Simulation summary

Crystal & Symmetry & Case & Theory & Result & lab value \\
\hline
B6 Cr2 Th1 & Immm & fluorine substituting for boron ($\mathrm{F_{B}}$) (site 2 of 2), 16.7% F-doped & r2SCAN+rVV10 & N(E) within ~0.4 eV of E$_F$ 0.341 states/eV per atom; spin polarisation near the Fermi level 5.37 %; total spin moment per cell 2.251 μ_B & - \\
B4 MgO (11$\bar{2}$0) surface & - & thickness t = 13.2 Å & PBEsol & electron affinity 2.55 eV & MgO (Fm-3m): electron affinity 0.85 eV \\